Compound  System  Theory  Remark  Result
SOCl₂/m-HfO₂(-111) (clean surface)  associative (non-dissociative) adsorption at 0.76 nm⁻²  RPBE-D3//r2SCAN+rVV10  not checked against measurements; partly dissociated, with a bond stretched by over 18%; at best metastable, as a reacted form is lower in r2SCAN+rVV10  adsorption energy (negative if bound) -1.28 eV
C₂H₂(ads) on the mixed Si–Ti termination of C54-TiSi₂(131) (unit cell edges a < b < c)  -  RPBE//rev-vdW-DF2  the same calculation in rev-vdW-DF2 missed its lab check  adsorption energy (negative if bound) -2.25 eV; formation energy (against CH4(g) and H2(g)) 2.29 eV
CH₃* on Si-terminated RhSi(011) (MnP prototype, b < a < c) at a preadsorbed Cl coverage of 8.8 nm⁻²  supercell area of 1.58 nm²  rev-vdW-DF2  this method missed its lab check on clean surfaces  adsorption energy (negative if bound) -2.05 eV; change in adsorption energy from the clean surface (positive if weaker) 0.59 eV
MgCp2 adsorbed on Si(100)-(2×1), with one F on each dimer atom  associative (non-dissociative) adsorption at 0.85 nm⁻²  rev-vdW-DF2//r2SCAN+rVV10  not checked against measurements  adsorption energy (negative if bound) -0.32 eV
WCl₅ adsorbed on the clean Pt(111) surface  associative (non-dissociative) adsorption at 0.94 nm⁻²  rev-vdW-DF2  the same calculation in r2SCAN+rVV10 missed its lab check  adsorption energy (negative if bound) -2.56 eV
atomic iodine adsorbed on the Si-terminated (110) surface of Mo₃Si with 17.7 preadsorbed molybdenum atoms per nm²  supercell area of 1.35 nm²  r2SCAN+rVV10//rev-vdW-DF2  the same calculation in rev-vdW-DF2 missed its lab check on clean surfaces  adsorption energy (negative if bound) -4.60 eV; change in adsorption energy from the clean surface (positive if weaker) -2.04 eV
adsorbed H₂O on Mo(110) with preadsorbed CO at 12.5 per nm²  supercell area of 1.12 nm²  r2SCAN+rVV10//rev-vdW-DF2  the same calculation in rev-vdW-DF2 missed its lab check on clean surfaces  adsorption energy (negative if bound) -0.98 eV; change in adsorption energy from the clean surface (positive if weaker) -0.19 eV
I* on Cl-precovered, Al/Ir-terminated IrAl(110) (7.8 Cl/nm²)  supercell area of 1.02 nm²  RPBE//rev-vdW-DF2  the same calculation in rev-vdW-DF2 missed its lab check on clean surfaces; the layer rearranges into a higher form than its reference, and a lower one may exist  adsorption energy (negative if bound) -0.49 eV; change in adsorption energy from the clean surface (positive if weaker) 1.84 eV
SiH₃Cl at Ni-terminated Ni₂Si(100) (δ phase, b < a < c axis convention) precovered by 13.4 Si per nm²  supercell area of 1.05 nm²  RPBE//rev-vdW-DF2  the same calculation in rev-vdW-DF2 missed its lab check on clean surfaces  adsorption energy (negative if bound) 0.19 eV
BCl3 adsorbed on bare InAs(110)  coverage 0.64 per nm², intact  HSE06-D3//r2SCAN+rVV10  the same calculation in r2SCAN+rVV10 missed its lab check  adsorption energy (negative if bound) -1.29 eV
SiH3Cl adsorbed on Si-terminated PtSi(011) (axes b < a < c) precovered with 4.4 PF3 per nm²  supercell area of 1.58 nm²  r2SCAN+rVV10//rev-vdW-DF2  the same calculation in rev-vdW-DF2 missed its lab check on clean surfaces; the layer rearranges into a lower form than its reference; the search may have missed a lower arrangement of the layer  adsorption energy (negative if bound) -0.31 eV; change in adsorption energy from the clean surface (positive if weaker) 0.04 eV
Ru(C6H6)(chd) adsorbed on Ru(10-15) precovered with 1.2 chd per nm²  1.69 nm² cell, chd: 1,3-cyclohexadiene  rev-vdW-DF2  this method missed its lab check on clean surfaces; an adsorbate's ring lies on the surface, and has nearly left its metal  adsorption energy (negative if bound) -3.26 eV
TaH3Cp2 adsorbed on N-terminated ε-TaN(10-11)  -  RPBE//rev-vdW-DF2  the same calculation in rev-vdW-DF2 missed its lab check; an adsorbate's ring lies on the surface, and has nearly left its metal  adsorption energy (negative if bound) -1.39 eV; formation energy (against Ta(s), CH4(g) and H2(g)) 10.93 eV
atomic I adsorbed on Ir(111) precovered with 3.1 acac per nm²  1.61 nm² cell, acac: acetylacetonate  r2SCAN+rVV10//rev-vdW-DF2  the same calculation in rev-vdW-DF2 missed its lab check on clean surfaces; the layer has a lower arrangement that the search missed; the search may have missed a lower arrangement of the layer  adsorption energy (negative if bound) -2.86 eV
PH₃ on a-Si₃N₄ with 4.3 F and 4.3 NH per nm²  associative (non-dissociative) adsorption at 0.86 nm⁻²  ωB97M-V//r2SCAN+rVV10  not checked against measurements; one small patch, and a learned potential made the glass; the surface is metastable, as it has a lower form  adsorption energy (negative if bound) -0.38 eV
CHF₃ on fluorinated cubic bixbyite Y₂O₃(111) with F_br at 3.1 nm⁻²  associative (non-dissociative) adsorption at 0.52 nm⁻²  HSE06-D3//r2SCAN+rVV10  not checked against measurements  adsorption energy (negative if bound) -0.58 eV
SiH₃N(CH₃)₂ adsorbed on silicon-terminated IrSi(011) (lattice axes b < a < c) with a precoverage of 7.6 Cl per nm²  supercell area of 1.57 nm²  rev-vdW-DF2  this method missed its lab check on clean surfaces; it may split as it lands  adsorption energy (negative if bound) -0.45 eV
ZrCl₄ on C(111):H (diamond, one H per topmost C)  associative (non-dissociative) adsorption at 1.14 nm⁻²  RPBE-D3//r2SCAN+rVV10  not checked against measurements  adsorption energy (negative if bound) -0.39 eV
pyridine adsorbed on α-cristobalite SiO2(101) with 4.9 OCH3 per nm²  associative (non-dissociative) adsorption at 0.61 nm⁻²  RPBE-D3//r2SCAN+rVV10  not checked against measurements; distant slab atoms move, so it may depend on the cell's size  adsorption energy (negative if bound) -0.44 eV
adsorbed RhCl(CO)₂ on Rh(211) with preadsorbed CH₃ at 7.5 per nm²  supercell area of 1.07 nm²  RPBE//rev-vdW-DF2  the same calculation in rev-vdW-DF2 missed its lab check on clean surfaces; the layer rearranges into a higher form than its reference, and a lower one may exist  adsorption energy (negative if bound) 0.96 eV
OH adsorbed on bare GaP(110)  coverage 0.80 per nm², intact  RPBE-D3//r2SCAN+rVV10  the same calculation in r2SCAN+rVV10 missed its lab check  adsorption energy (negative if bound) -2.34 eV
CH3 adsorbed on Ru/Si-terminated CsCl-type RuSi(110) precovered with 3.1 PF3 per nm²  supercell area of 0.97 nm²  RPBE//rev-vdW-DF2  the same calculation in rev-vdW-DF2 missed its lab check on clean surfaces  adsorption energy (negative if bound) -1.07 eV; change in adsorption energy from the clean surface (positive if weaker) 0.27 eV
Ru(C6H6)(chd) adsorbed on Al-terminated RuAl(100) precovered with 4.3 C2H5 per nm²  1.61 nm² cell, chd: 1,3-cyclohexadiene  RPBE//rev-vdW-DF2  the same calculation in rev-vdW-DF2 missed its lab check on clean surfaces  adsorption energy (negative if bound) 1.19 eV; change in adsorption energy from the clean surface (positive if weaker) 0.98 eV
CF₄ on Ge(100)-(2×1) bearing an OH–H pair on every dimer in the same-side (non-alternating) arrangement along the row  associative (non-dissociative) adsorption at 0.78 nm⁻²  RPBE-D3//r2SCAN+rVV10  not checked against measurements  adsorption energy (negative if bound) -0.13 eV
aniline adsorbed on GaN(10-10), with one OH on each top Ga and one H on each top N  associative (non-dissociative) adsorption at 1.01 nm⁻²  HSE06-D3//r2SCAN+rVV10  not checked against measurements  adsorption energy (negative if bound) -0.83 eV
CO₂ on the clean wurtzite ZnO(10-10) surface  associative (non-dissociative) adsorption at 0.75 nm⁻²  r2SCAN+rVV10  -  adsorption energy (negative if bound) -1.28 eV
CF₄ on hydroxylated bixbyite In₂O₃(111) with 3.4 bridging OH per nm²  associative (non-dissociative) adsorption at 0.56 nm⁻²  ωB97M-V//r2SCAN+rVV10  not checked against measurements  adsorption energy (negative if bound) -0.33 eV
ZrCl₄ adsorbed on 4H-SiC(000-1) with monolayer H termination of the top C atoms  associative (non-dissociative) adsorption at 1.02 nm⁻²  RPBE-D3//r2SCAN+rVV10  not checked against measurements  adsorption energy (negative if bound) -0.47 eV
cyclo-C(CHCH₃)CHCHCHCH/CoSi₂(110) (Co/Si termination)  -  r2SCAN+rVV10//rev-vdW-DF2  the same calculation in rev-vdW-DF2 missed its lab check  adsorption energy (negative if bound) -2.59 eV; formation energy (against CH4(g) and H2(g)) 6.75 eV
MoCl5 adsorbed on bare In0.5Ga0.5As(110)  coverage 0.69 per nm², intact  ωB97M-V//r2SCAN+rVV10  the same calculation in r2SCAN+rVV10 missed its lab check; partly dissociated, with a bond stretched by over 18%; the alloy is an ordered stand-in  adsorption energy (negative if bound) -2.71 eV
CO adsorption on the pristine WC(0001) slab with W termination  associative (non-dissociative) adsorption at 1.14 nm⁻²  RPBE  the same calculation in r2SCAN+rVV10 missed its lab check  adsorption energy (negative if bound) -1.20 eV
atomic Cl adsorbed on Ni/Si-terminated NiSi(111) precovered with 1.9 dmap per nm²  1.54 nm² cell, dmap: 1-dimethylamino-2-propoxide  optB88-vdW//rev-vdW-DF2  the same calculation in rev-vdW-DF2 missed its lab check on clean surfaces; the layer has a lower arrangement that the search missed  adsorption energy (negative if bound) -3.85 eV